Calculated properties

| crystal | case | theory | remark | average bond length d_avg in cation layer 1 from the surface (mean of both sides of the slab) [Å] | average bond length d_avg in cation layer 2 from the surface (mean of both sides of the slab) [Å] | average bond length d_avg in cation layer 3 from the surface (mean of both sides of the slab) [Å] |
|---|---|---|---|---|---|---|
| a free-standing (110) film of 6 cation layers cut from rutile (P42/mnm) SnO2 | 2×1 cell, bare | r²SCAN+rVV10 | not checked against measurements | 2.051 | 2.061 | 2.060 |